DFT results

* Ga4AlAs3Sb2 in Cm, -0.8% biaxial strain in the (001) plane: GGA-PBE longest center-to-vertex distance in the Al coordination polyhedron 2.679 angstrom, ε_⊥ (normal to the (001) plane) 0.562 %
* AgAlSeS in No. 24, -2% biaxial strain parallel to (001): GGA-PBEsol longest center-to-vertex distance in the Al coordination polyhedron 2.387 angstrom, ε_⊥ (normal to the (001) plane) 2.906 %
* Ga2Al2SbAs3 in Fmm2: GGA-PBEsol longest center-to-vertex distance in the Al coordination polyhedron 2.624 angstrom
* Ga2AlSb3 in No. 44, +1% [100] uniaxial strain: GGA-PBE longest center-to-vertex distance in the Al coordination polyhedron 2.704 angstrom, average transverse strain -0.232 %
* ordered Sc0.75In0.125Al0.125N in No. 47, -0.75% [100] uniaxial strain: GGA-PBE longest center-to-vertex distance in the Al coordination polyhedron 2.190 angstrom, average transverse strain 0.159 %
* SrAl2ZrO6 in No. 44: GGA-PBE longest center-to-vertex distance in the Al coordination polyhedron 2.066 angstrom
* ordered CuAlSe1.5Te0.5 in No. 5, -0.8% [100] uniaxial strain: GGA-PBE longest center-to-vertex distance in the Al coordination polyhedron 2.624 angstrom, average transverse strain 0.270 %
* AlB3N4 in No. 44, at 3 GPa: PBE+D3(BJ) longest center-to-vertex distance in the Al coordination polyhedron 1.691 angstrom, relative volume variation -7.411 %
* MoAlB MAB phase in No. 63, at 10 GPa: r²SCAN longest center-to-vertex distance in the Al coordination polyhedron 2.275 angstrom, relative volume variation -3.999 %
* AlB6N7 in Fmm2, at 4 GPa: r²SCAN+D3(BJ) longest center-to-vertex distance in the Al coordination polyhedron 1.742 angstrom, relative volume variation -7.561 %
* Al6PAs3Sb2 in Pmm2, +2.4% uniaxial strain along [010]: LDA longest center-to-vertex distance in the Al coordination polyhedron 2.620 angstrom, average transverse strain -0.666 %
* In2AlP2Sb in Imm2: GGA-PBEsol longest center-to-vertex distance in the Al coordination polyhedron 2.622 angstrom
* Ga2AlB3N6 in No. 38, at 6 GPa: PBE+D3(BJ) longest center-to-vertex distance in the Al coordination polyhedron 1.712 angstrom, relative volume variation -11.80 %
* RuPtCu2Al8 in No. 21: r²SCAN longest center-to-vertex distance in the Al coordination polyhedron 3.240 angstrom
* ordered AlP0.5As0.25Sb0.25 in No. 25: GGA-PBEsol longest center-to-vertex distance in the Al coordination polyhedron 2.619 angstrom
* In2AlN3 in No. 44, -1.2% [001] uniaxial strain: GGA-PBEsol longest center-to-vertex distance in the Al coordination polyhedron 1.947 angstrom, average transverse strain 0.464 %
* In2Al2S5O in No. 5, -1% [100] uniaxial strain: GGA-PBEsol longest center-to-vertex distance in the Al coordination polyhedron 2.049 angstrom, average transverse strain 0.330 %
* alumotantite (AlTaO4), +0.8% biaxial strain parallel to (010): GGA-PBEsol longest center-to-vertex distance in the Al coordination polyhedron 1.919 angstrom, ε_⊥ (normal to the (010) plane) -0.633 %
* AlCu in No. 2, -1% [001] uniaxial strain: r²SCAN longest center-to-vertex distance in the Al coordination polyhedron 3.056 angstrom, average transverse strain 0.262 %
* Al2Zr2O7 in C2/m, at 4 GPa: r²SCAN longest center-to-vertex distance in the Al coordination polyhedron 1.818 angstrom, relative volume variation -4.276 %
* ordered LiAl0.25Ga0.75O2 in No. 1, +1.2% biaxial strain parallel to (001): r²SCAN longest center-to-vertex distance in the Al coordination polyhedron 1.778 angstrom, ε_⊥ (normal to the (001) plane) -0.940 %
* AlBN2 in Cm, +3% uniaxial strain along [010]: GGA-PBEsol longest center-to-vertex distance in the Al coordination polyhedron 2.149 angstrom, average transverse strain -0.628 %
* Pt4Ni2CuAgAl8 in Imm2, +3% biaxial strain in the (001) plane: GGA-PBE longest center-to-vertex distance in the Al coordination polyhedron 3.331 angstrom, ε_⊥ (normal to the (001) plane) -4.109 %
* GaAl2 in No. 15, at 4 GPa: GGA-PBEsol longest center-to-vertex distance in the Al coordination polyhedron 2.854 angstrom, relative volume variation -4.744 %